Zr3ClF5, sheet
functional: DFT-PBEsol
remark: doubtful: the cell and its end members may not have kept one structure
energy of mixing from ZrCl2 and ZrF2 as such sheets: -3.034 meV/atom